Relaxed structures from a DFT study of Si on Hf's site near the interface of amorphous HfO2 on amorphous In3GaZn2O8

They can include metastable forms and reference structures, such as a clean host or a free molecule. Learned potentials proposed many of the starting structures, and made any amorphous part.

A periodic cell (Ga10Hf39In30O160SiZn20), relaxed in HSE06:
260
Lattice="11 0 0 0 11 0 0 0 26.6804" pbc="T T T"
O 4.363 5.747 0.317
In 1.733 9.211 0.267
O 5.04 0.014 0.538
O 3.498 8.263 0.714
Ga 0.842 4.052 0.757
O 10.513 5.367 0.913
In 9.646 1.804 0.955
Zn 5.051 1.872 1.115
O 0.428 7.75 1.105
O 7.041 5.297 1.418
Zn 6.908 7.382 1.418
O 8.866 7.337 1.535
O 7.437 9.649 1.457
In 9.61 9.385 1.784
In 1.9 0.922 1.938
O 0.603 2.568 1.915
O 0.699 10.188 1.893
O 1.945 5.051 1.966
In 4.846 9.511 1.966
In 3.663 6.51 2.087
Zn 7.209 0.404 2.273
O 3.553 2.14 2.449
Zn 5.932 4.134 2.434
In 8.901 5.269 2.353
Ga 0.741 6.444 2.407
O 9.229 0.4 2.481
O 6.45 2.285 2.495
O 5.381 7.618 2.748
O 9.175 3.209 2.777
O 3.104 10.395 2.931
Zn 3.023 3.81 3.289
O 2.125 7.351 3.264
O 4.601 5.037 3.441
O 5.762 10.707 3.545
O 10.486 5.989 3.654
In 1.513 9.238 3.697
Zn 4.193 0.829 3.865
O 10.236 9.101 3.878
Zn 7.752 2.446 3.963
In 10.992 3.351 4.01
O 7.885 5.659 4.231
O 0.637 1.29 4.317
In 9.917 0.121 4.525
In 5.736 6.61 4.659
In 9.21 7.403 4.674
O 1.832 4.013 4.761
O 7.987 0.7 4.946
O 7.251 8.124 4.881
In 6.606 9.963 5.338
O 3.439 1.321 5.515
O 9.784 3.716 5.639
O 7.041 3.129 5.666
O 3.797 6.95 5.679
O 1.805 9.334 5.743
Ga 8.065 4.686 5.845
In 2.561 5.307 6.213
In 1.496 1.124 6.264
O 6.287 5.547 6.342
O 4.709 9.741 6.34
O 10.606 0.051 6.535
O 9.872 7.954 6.548
Ga 3.311 8.51 6.524
Ga 4.227 0.434 6.941
In 7.591 1.469 6.944
Zn 5.471 3.637 6.868
Zn 0.282 9.199 6.994
O 7.406 10.409 7.215
O 5.533 1.619 7.4
O 8.778 5.354 7.439
O 3.793 4.304 7.484
O 0.986 5.56 7.482
In 10.553 4.01 7.647
O 2.7 0.317 7.936
O 0.815 2.273 7.918
Ga 9.111 7.086 7.937
O 9.043 2.352 8.064
Zn 6.345 6.1 8.161
O 2.747 8.168 8.244
In 10.268 0.631 8.573
O 7.5 7.619 8.727
O 6.283 4.132 8.78
O 0.422 9.823 8.874
Zn 1.428 6.782 8.984
In 6.993 9.727 9.104
O 10.356 7.079 9.296
Zn 5.393 1.4 9.423
Zn 2.109 1.97 9.361
In 4.265 4.533 9.528
In 2.546 9.82 9.557
O 4.999 10.466 9.576
O 7.261 1.323 9.727
In 7.979 3.434 9.721
O 10.009 4.29 9.747
O 5.243 6.48 9.826
O 8.993 10.099 9.768
O 3.952 2.523 9.891
O 2.641 5.751 10.237
Ga 10.452 8.865 10.288
O 10.395 1.246 10.536
O 1.23 8.124 10.731
O 2.284 0.5 10.777
Ga 9.751 5.956 10.767
O 7.954 5.321 11.039
In 6.981 7.123 10.955
O 1.627 3.037 11.161
In 3.808 7.212 11.195
O 6.599 9.14 11.195
In 8.476 0.657 11.253
O 9.12 7.714 11.356
In 10.578 3.12 11.498
O 3.537 9.186 11.499
Ga 5.104 10.21 11.536
O 8.476 2.803 11.755
Zn 0.718 0.474 11.887
In 3.517 2.013 11.937
O 4.032 4.154 12.1
In 2.017 4.881 12.075
O 10.869 5.282 12.111
O 5.38 0.967 12.222
O 10.758 9.781 12.174
O 5.475 6.751 12.586
In 1.292 8.381 12.809
Zn 7.923 4.285 12.875
O 2.659 6.732 13.119
In 9.116 8.773 13.144
O 8.127 10.824 13.082
O 10.717 1.697 13.169
Ga 4.965 5.105 13.339
O 2.47 1.164 13.582
O 5.079 9.965 13.653
O 6.321 4.01 13.89
O 1.268 4.066 13.879
O 10.723 7.54 13.902
Zn 5.796 8.172 13.931
O 8.879 5.45 14.013
Hf 6.294 0.501 14.242
Hf 10.823 5.564 14.336
O 7.637 8.192 14.349
Zn 3.277 10.498 14.349
Zn 9.588 0.686 14.378
Hf 1.075 2.225 14.661
O 2.113 8.898 14.73
O 4.214 5.339 15.013
O 5.038 1.876 15.095
Hf 3.105 7.045 15.34
O 0.292 0.303 15.425
O 8.023 0.778 15.388
Zn 8.048 6.597 15.365
O 10.232 3.495 15.451
O 4.871 8.02 15.656
O 1.447 6.017 15.829
Hf 5.737 3.863 15.88
O 5.876 10.738 16.174
O 2.23 2.394 16.262
O 10.03 5.952 16.334
O 3.012 10.774 16.31
O 6.742 5.518 16.389
Hf 1.156 9.963 16.605
O 7.042 2.739 16.774
Si 9.897 4.372 16.766
Hf 4.376 1.101 16.9
O 7.709 7.86 17.056
Hf 5.903 8.876 17.162
O 10.923 8.338 17.33
Hf 7.791 1.003 17.367
O 4.406 3.351 17.391
O 2.657 7.699 17.368
O 9.602 10.625 17.601
O 0.242 4.08 17.683
Hf 0.879 6.557 17.725
O 8.785 4.473 17.937
Hf 2.19 3.262 17.987
Hf 7.11 5.99 18.299
Hf 9.088 8.781 18.274
O 5.908 1.14 18.422
O 9.279 1.94 18.389
O 5.434 7.344 18.446
O 4.563 9.81 18.481
O 7.305 9.993 18.499
O 1.288 10.686 18.479
O 3.381 1.724 18.698
O 2.248 5.151 18.775
O 0.937 2.121 19.21
O 6.041 4.713 19.223
Hf 10.502 0.489 19.276
Hf 3.672 8.084 19.336
O 8.424 7.125 19.442
Hf 5.295 2.922 19.463
Hf 10.102 3.565 19.472
O 10.736 5.84 19.49
O 1.522 7.66 19.703
O 10.05 9.43 19.98
Hf 5.934 10.63 20.023
Hf 2.514 0.62 20.146
O 6.869 2.41 20.535
O 8.665 4.478 20.572
Hf 1.552 5.731 20.655
O 3.656 6.541 20.669
O 2.741 9.64 20.707
O 4.55 0.968 20.767
O 9.858 1.907 20.79
O 5.108 8.985 20.909
O 0.665 0.121 21.049
O 4.327 3.643 21.128
O 0.461 3.982 21.087
Hf 9.347 6.283 21.075
Hf 0.73 9.016 21.189
O 7.379 10.588 21.364
O 2.336 1.896 21.75
O 0.14 6.95 21.873
Hf 7.569 3.461 22.004
Hf 0.358 2.11 22.124
O 8.11 7.55 22.077
Hf 4.421 5.451 22.221
O 6.439 5.163 22.364
O 2.29 5.588 22.547
Hf 3.936 9.091 22.58
Hf 8.252 9.467 22.648
Hf 4.201 2.101 22.66
O 1.995 8.521 22.812
O 10.264 9.365 22.799
O 8.88 5.241 22.998
O 4.217 10.989 23.13
O 6.244 2.336 23.25
O 8.94 2.566 23.311
O 4.821 7.326 23.266
O 4.076 4.009 23.632
O 0.633 0.646 23.74
O 0.462 3.221 23.845
Hf 7.306 6.529 23.765
Hf 1.385 6.832 23.821
O 7.313 8.585 24.241
O 8.635 10.859 24.246
O 3.247 1.796 24.576
Hf 9.736 4.191 24.565
Hf 7.567 1.665 24.674
Hf 10.537 10.217 24.689
O 3.773 9.159 24.843
O 6.156 0.157 24.942
O 10.974 5.877 24.901
O 5.805 5.778 24.992
O 2.842 6.271 25.043
O 0.615 8.476 25.238
Hf 4.146 0.077 25.269
Hf 1.194 1.871 25.28
O 8.487 6.174 25.413
O 8.054 3.472 25.491
Hf 3.86 4.305 25.596
Hf 4.53 7.359 25.575
Hf 7.328 9.855 26.055
O 10.858 0.544 26.196
O 10.61 3.096 26.215
O 9.325 9.115 26.206
O 2.181 3.483 26.294
Zn 6.769 4.646 26.306
O 5.278 3.172 26.412
Hf 10.059 7.083 26.352
O 2.389 0.262 26.508
O 6.074 8.279 26.537
O 7.975 0.927 26.625

A periodic cell (Ga10Hf39In30O160SiZn20), relaxed in HSE06:
260
Lattice="11 0 0 0 11 0 0 0 26.6804" pbc="T T T"
O 4.379 5.78 0.299
In 1.747 9.216 0.254
O 5.054 0.033 0.526
Ga 0.837 4.059 0.75
O 3.521 8.285 0.698
In 9.657 1.804 0.936
O 10.514 5.375 0.909
Zn 5.061 1.88 1.12
O 0.452 7.744 1.087
O 7.061 5.303 1.396
Zn 6.915 7.39 1.403
O 7.445 9.679 1.444
O 8.874 7.35 1.515
In 9.613 9.396 1.781
In 1.914 0.925 1.891
O 0.606 2.565 1.902
O 0.702 10.189 1.882
O 1.953 5.058 1.956
In 4.86 9.525 1.953
In 3.674 6.529 2.074
Zn 7.217 0.411 2.295
O 3.556 2.142 2.449
Zn 5.943 4.14 2.402
In 8.91 5.277 2.353
Ga 0.75 6.45 2.403
O 9.237 0.413 2.482
O 6.465 2.291 2.497
O 5.396 7.627 2.743
O 9.185 3.218 2.788
O 3.104 10.402 2.917
Zn 3.026 3.823 3.271
O 2.135 7.365 3.251
O 4.614 5.043 3.418
O 5.755 10.712 3.552
O 10.49 6.007 3.652
In 1.518 9.248 3.694
Zn 4.174 0.829 3.872
O 10.235 9.102 3.882
Zn 7.759 2.451 3.974
In 10.993 3.338 4.023
O 7.892 5.644 4.245
O 0.628 1.287 4.348
In 9.913 0.118 4.535
O 1.838 4.013 4.749
In 5.74 6.587 4.662
In 9.21 7.4 4.687
O 7.247 8.11 4.888
O 7.981 0.686 4.953
In 6.593 9.948 5.339
O 3.428 1.296 5.536
O 7.041 3.109 5.688
O 9.786 3.688 5.66
O 3.794 6.915 5.688
O 1.797 9.302 5.749
Ga 8.071 4.665 5.859
In 2.559 5.27 6.233
In 1.484 1.095 6.292
O 4.699 9.713 6.348
O 6.291 5.525 6.357
Ga 3.303 8.476 6.532
O 10.595 0.021 6.557
O 9.864 7.91 6.576
Zn 5.482 3.614 6.902
Ga 4.223 0.408 6.956
In 7.589 1.446 6.957
Zn 0.271 9.169 7
O 7.386 10.384 7.226
O 5.529 1.594 7.426
O 3.802 4.282 7.509
O 8.776 5.301 7.471
O 0.981 5.492 7.507
In 10.525 3.961 7.699
O 2.694 0.28 7.949
O 0.799 2.234 7.959
Ga 9.114 7.028 7.967
O 9.027 2.31 8.105
Zn 6.317 6.056 8.183
O 2.747 8.12 8.258
In 10.249 0.587 8.606
O 6.286 4.103 8.847
O 7.496 7.549 8.757
O 0.415 9.775 8.891
Zn 1.422 6.713 9.001
In 6.982 9.655 9.101
O 10.364 7.006 9.323
Zn 5.38 1.359 9.447
Zn 2.076 1.931 9.403
In 4.232 4.484 9.563
In 2.544 9.789 9.562
O 4.992 10.425 9.585
O 7.24 1.32 9.803
In 7.965 3.379 9.812
O 9.972 4.24 9.832
O 5.209 6.427 9.842
O 8.977 10.061 9.76
O 3.922 2.475 9.921
O 2.583 5.656 10.296
Ga 10.443 8.806 10.285
O 10.367 1.209 10.574
O 1.26 8.058 10.726
O 2.251 0.459 10.793
Ga 9.75 5.904 10.838
In 6.953 7.054 10.998
O 7.958 5.273 11.244
In 3.724 7.18 11.161
O 6.588 9.071 11.165
In 8.468 0.588 11.289
O 1.588 2.986 11.255
O 9.115 7.675 11.339
O 3.525 9.159 11.521
Ga 5.114 10.144 11.546
In 10.552 3.039 11.634
Zn 0.695 0.408 11.913
O 8.47 2.722 11.87
In 3.493 1.951 11.967
O 10.743 9.706 12.131
O 3.964 4.088 12.154
In 1.942 4.806 12.197
O 5.344 0.897 12.253
O 10.745 5.19 12.272
O 5.378 6.775 12.556
In 1.283 8.333 12.791
Zn 8.024 4.229 13.004
O 7.999 10.679 13.044
O 2.61 6.636 13.143
In 9.086 8.771 13.123
O 10.768 1.545 13.249
Ga 4.931 5.128 13.27
O 2.534 1.097 13.638
O 5.163 9.863 13.672
O 6.345 4.14 13.826
O 10.69 7.465 13.833
Zn 5.897 8.071 13.988
O 1.126 3.957 14.064
O 7.733 7.664 14.124
Hf 6.328 0.419 14.228
Zn 3.334 10.429 14.334
Hf 10.92 5.624 14.575
O 2.197 8.83 14.64
Zn 9.729 0.748 14.72
Hf 1.119 2.066 14.799
O 9.033 4.608 14.769
O 4.276 5.325 15.007
O 5.201 1.95 15.129
Hf 3.152 7.085 15.33
O 8.054 0.387 15.415
O 0.463 0.106 15.507
Zn 8.285 6.656 15.657
O 4.926 8 15.685
O 10.165 2.573 15.79
Hf 5.738 3.961 15.786
O 1.561 5.972 15.794
O 7.526 2.836 16.218
Si 8.977 3.638 16.184
O 5.83 10.756 16.167
O 2.47 2.373 16.258
O 10.136 6.312 16.288
O 3.128 10.721 16.298
O 6.759 5.547 16.434
Hf 1.361 9.802 16.734
Hf 4.33 1.211 16.854
O 7.659 8 17.058
Hf 5.838 8.973 17.2
Hf 7.821 0.883 17.347
O 2.547 7.891 17.261
O 4.587 3.439 17.372
O 10.909 8.409 17.465
O 0.43 4.237 17.57
O 8.882 4.446 17.615
Hf 0.731 6.47 17.635
O 9.528 10.678 17.662
Hf 2.179 3.401 17.943
O 5.966 1.302 18.272
Hf 7.003 6.095 18.339
Hf 9.108 8.808 18.326
O 9.147 1.973 18.388
O 5.383 7.388 18.465
O 4.548 9.9 18.545
O 7.263 10.072 18.52
O 1.333 10.701 18.527
O 3.403 1.849 18.704
O 2.368 5.272 18.771
O 0.885 2.184 19.062
Hf 10.146 3.676 19.164
Hf 10.487 0.582 19.279
O 6.095 4.731 19.286
O 10.739 5.91 19.423
O 8.405 7.14 19.422
Hf 3.646 8.174 19.413
Hf 5.269 2.958 19.46
O 1.562 7.748 19.755
O 10.024 9.495 20.026
Hf 2.524 0.68 20.116
Hf 5.959 10.73 20.058
O 8.691 4.492 20.415
O 6.847 2.349 20.496
Hf 1.589 5.792 20.62
O 4.552 1.042 20.74
O 9.864 2.003 20.714
O 3.713 6.641 20.715
O 2.764 9.725 20.755
O 5.135 9.068 20.918
O 0.665 0.21 21.022
O 0.486 4.052 20.968
Hf 9.378 6.261 21.041
O 4.335 3.701 21.133
Hf 0.742 9.08 21.196
O 7.389 10.617 21.395
O 2.34 1.967 21.709
O 0.155 6.972 21.847
Hf 7.647 3.449 21.886
O 8.145 7.547 22.043
Hf 0.348 2.219 22.052
Hf 4.463 5.483 22.23
O 6.486 5.153 22.326
O 2.315 5.61 22.515
Hf 3.958 9.131 22.597
Hf 8.293 9.46 22.628
Hf 4.21 2.154 22.652
O 2.018 8.547 22.812
O 10.303 9.377 22.8
O 8.93 5.232 22.918
O 4.223 0.04 23.115
O 6.275 2.356 23.187
O 8.975 2.577 23.251
O 4.883 7.361 23.264
O 4.106 4.042 23.638
O 0.626 0.695 23.71
Hf 7.334 6.527 23.725
O 0.474 3.282 23.808
Hf 1.401 6.846 23.79
O 7.365 8.584 24.222
O 8.659 10.864 24.223
Hf 9.741 4.228 24.541
Hf 7.59 1.679 24.606
O 3.257 1.837 24.569
Hf 10.565 10.251 24.677
O 3.815 9.192 24.826
O 6.175 0.18 24.919
O 0.004 5.897 24.895
O 5.839 5.798 24.975
O 2.873 6.301 25.01
Hf 1.194 1.912 25.233
O 0.632 8.498 25.227
Hf 4.165 0.114 25.257
O 8.049 3.483 25.429
O 8.534 6.151 25.355
Hf 3.86 4.334 25.598
Hf 4.566 7.381 25.554
Hf 7.355 9.885 26.036
O 10.888 0.575 26.184
O 10.607 3.118 26.187
O 9.347 9.136 26.202
O 2.178 3.513 26.28
Zn 6.781 4.644 26.283
Hf 10.079 7.101 26.338
O 5.269 3.208 26.44
O 2.406 0.269 26.489
O 6.104 8.3 26.52
O 8.002 0.948 26.581

A periodic cell (Ga10Hf39In30O160SiZn20, charge +3, net moment 1 μB), relaxed in HSE06:
260
Lattice="11 0 0 0 11 0 0 0 26.6804" pbc="T T T"
O 4.385 5.748 0.309
In 1.749 9.222 0.298
O 5.092 10.989 0.514
Ga 0.838 4.061 0.749
O 3.52 8.266 0.703
O 10.502 5.362 0.889
In 9.649 1.805 0.954
Zn 5.086 1.855 1.099
O 0.442 7.74 1.095
O 7.051 5.282 1.403
Zn 6.917 7.372 1.428
O 8.874 7.338 1.523
O 7.466 9.669 1.465
In 9.637 9.383 1.799
O 0.602 2.568 1.894
O 0.723 10.172 1.921
In 1.897 0.92 1.964
O 1.949 5.048 1.964
In 4.859 9.506 1.974
In 3.682 6.499 2.084
In 8.91 5.263 2.341
Zn 7.235 0.378 2.352
O 3.568 2.131 2.422
Zn 5.954 4.116 2.439
Ga 0.761 6.45 2.412
O 9.257 0.398 2.486
O 6.456 2.259 2.502
O 9.183 3.203 2.769
O 5.395 7.609 2.755
O 3.12 10.387 2.946
Zn 3.031 3.797 3.271
O 2.153 7.343 3.265
O 4.612 5.022 3.436
O 10.504 5.967 3.648
O 5.773 10.678 3.574
Zn 4.227 0.844 3.837
In 1.565 9.221 3.76
O 10.277 9.084 3.901
Zn 7.779 2.424 3.953
In 10.989 3.36 3.995
O 7.904 5.636 4.224
O 0.655 1.292 4.311
In 9.951 0.107 4.531
In 5.75 6.575 4.657
In 9.231 7.382 4.679
O 1.845 3.954 4.764
O 8.013 0.658 4.938
O 7.264 8.08 4.91
In 6.621 9.919 5.357
O 3.458 1.318 5.489
O 7.06 3.084 5.652
O 9.79 3.678 5.65
Ga 8.079 4.65 5.825
O 3.832 6.885 5.758
O 1.854 9.191 5.827
In 2.57 5.246 6.209
In 1.513 1.227 6.255
O 6.296 5.472 6.321
O 4.731 9.699 6.394
O 10.67 0.047 6.551
O 9.875 7.941 6.561
Ga 3.372 8.432 6.622
Zn 5.481 3.584 6.819
Ga 4.241 0.419 6.894
In 7.616 1.44 6.92
Zn 0.286 9.185 6.989
O 7.437 10.383 7.227
O 5.557 1.576 7.403
O 8.768 5.33 7.441
O 3.79 4.194 7.461
O 0.985 5.509 7.476
In 10.513 3.984 7.672
O 2.714 0.363 7.901
O 0.805 2.286 7.948
Ga 9.107 7.066 7.934
O 9.037 2.301 8.101
Zn 6.429 6.023 8.124
O 2.912 8.103 8.439
In 10.284 0.582 8.581
O 6.324 4.063 8.796
O 7.507 7.574 8.751
O 0.483 9.753 8.913
Zn 1.354 6.676 8.985
In 7.011 9.683 9.097
O 10.349 7.014 9.297
Zn 5.389 1.357 9.403
Zn 2.085 2.041 9.387
In 4.302 4.462 9.472
In 2.603 9.951 9.488
O 4.973 10.424 9.598
O 5.274 6.404 9.729
O 7.245 1.253 9.805
In 7.975 3.329 9.774
O 9.962 4.249 9.822
O 9.024 10.043 9.759
O 3.958 2.487 9.929
O 2.647 5.627 10.209
Ga 10.469 8.781 10.279
O 10.375 1.212 10.545
In 3.688 7.363 10.637
O 2.259 0.529 10.775
Ga 9.726 5.909 10.8
O 1.226 7.889 10.79
In 6.91 7.066 10.987
O 1.583 3.018 11.2
O 7.924 5.288 11.203
O 6.604 9.099 11.177
In 8.497 0.56 11.276
O 9.104 7.658 11.327
O 3.482 9.179 11.491
Ga 5.099 10.152 11.547
In 10.557 3.045 11.594
Zn 0.692 0.372 11.848
O 8.469 2.719 11.855
In 3.506 1.962 11.955
In 1.994 4.836 12.073
O 10.743 9.673 12.123
O 3.956 4.057 12.218
O 10.78 5.229 12.229
O 5.386 0.93 12.264
O 5.144 6.819 12.453
In 1.213 8.284 12.817
Zn 7.955 4.257 12.902
In 9.02 8.726 13.095
O 8.104 10.709 13.113
O 10.766 1.523 13.187
Ga 4.887 5.186 13.258
O 2.115 6.447 13.464
O 2.56 1.06 13.609
O 5.142 9.887 13.607
O 6.367 4.328 13.896
Zn 5.727 8.058 13.9
O 1.153 3.902 14.001
O 10.533 7.499 13.993
O 7.578 7.644 14.035
Hf 6.311 0.468 14.182
Zn 3.323 10.377 14.288
Hf 0.063 5.61 14.374
Zn 9.662 0.605 14.528
O 9.136 4.687 14.608
O 2.154 8.811 14.648
Hf 1.11 2.014 14.71
O 4.219 5.342 15.028
O 5.269 2.025 15.161
O 0.38 0.073 15.435
O 8.007 0.606 15.424
Hf 3.027 7.04 15.371
Zn 8.079 6.702 15.585
O 10.271 2.627 15.717
O 4.809 8.006 15.653
Hf 5.707 4.026 15.813
Si 9.081 3.668 15.922
O 1.335 6.058 15.931
O 5.739 10.736 16.042
O 2.443 2.319 16.228
O 7.629 3.03 16.267
O 3.082 10.711 16.254
O 6.75 5.574 16.538
O 9.801 6.013 16.711
Hf 1.308 9.818 16.665
Hf 4.336 1.166 16.808
O 7.557 8.056 17.025
Hf 5.736 9.04 17.122
O 9.256 4.77 17.218
O 2.485 7.907 17.312
O 10.77 8.376 17.334
Hf 7.892 1.051 17.36
O 4.475 3.532 17.387
O 9.5 10.761 17.678
O 0.583 4.348 17.76
Hf 0.735 6.614 17.813
Hf 2.336 3.304 17.901
O 6.008 1.4 18.154
O 9.273 2.16 18.338
Hf 9.007 8.879 18.31
Hf 6.823 6.271 18.402
O 5.247 7.469 18.442
O 4.495 9.975 18.501
O 7.217 10.131 18.471
O 1.303 10.689 18.476
O 3.472 1.778 18.664
O 2.239 5.238 18.758
O 1.002 2.165 19.08
Hf 10.533 0.601 19.255
O 6.11 4.747 19.27
Hf 10.287 3.683 19.385
O 8.347 7.183 19.408
Hf 3.557 8.235 19.42
Hf 5.314 2.954 19.479
O 10.697 5.886 19.505
O 1.469 7.729 19.706
O 10.018 9.505 19.969
Hf 2.533 0.682 20.112
Hf 5.935 10.691 20.054
O 8.704 4.481 20.402
O 6.897 2.364 20.471
O 3.612 6.587 20.628
O 4.573 1.043 20.721
O 9.936 2.012 20.709
Hf 1.54 5.816 20.74
O 2.71 9.715 20.732
O 5.071 9.047 20.877
O 0.657 0.191 21.011
O 0.548 4.016 21.028
O 4.324 3.692 21.105
Hf 9.305 6.287 21.077
Hf 0.677 9.095 21.222
O 7.357 10.586 21.383
O 2.345 1.927 21.72
Hf 7.632 3.466 21.925
O 0.112 6.968 21.858
Hf 0.367 2.132 22.144
O 8.097 7.57 22.057
Hf 4.442 5.485 22.221
O 6.465 5.169 22.308
O 2.306 5.647 22.571
Hf 3.93 9.126 22.622
Hf 4.215 2.148 22.666
Hf 8.246 9.479 22.675
O 1.991 8.549 22.794
O 10.268 9.384 22.795
O 8.902 5.222 22.903
O 4.217 0.035 23.106
O 6.278 2.364 23.164
O 8.984 2.572 23.242
O 4.843 7.346 23.218
O 4.102 4.049 23.616
O 0.63 0.674 23.729
O 0.495 3.26 23.827
Hf 7.305 6.535 23.752
Hf 1.401 6.883 23.881
O 7.309 8.588 24.242
O 8.653 10.875 24.23
Hf 9.751 4.215 24.549
Hf 7.583 1.678 24.626
O 3.266 1.837 24.568
Hf 10.544 10.237 24.716
O 3.817 9.179 24.815
O 6.167 0.191 24.91
O 10.986 5.895 24.895
O 5.814 5.797 24.973
O 2.861 6.307 25.056
O 0.639 8.501 25.241
Hf 4.162 0.106 25.268
Hf 1.208 1.889 25.284
O 8.519 6.157 25.348
O 8.042 3.499 25.406
Hf 3.867 4.314 25.598
Hf 4.56 7.378 25.596
Hf 7.326 9.898 26.08
O 10.888 0.547 26.204
O 10.6 3.096 26.181
O 9.325 9.127 26.197
O 2.177 3.51 26.279
Zn 6.768 4.633 26.294
O 5.281 3.167 26.393
Hf 10.053 7.092 26.359
O 2.415 0.274 26.502
O 7.998 0.957 26.58
O 6.099 8.287 26.552
